Formula	Symmetry	Method	Bulk modulus B_0 [GPa]
RuTa3O8	R-3	SevenNet-0 (machine-learned potential)	227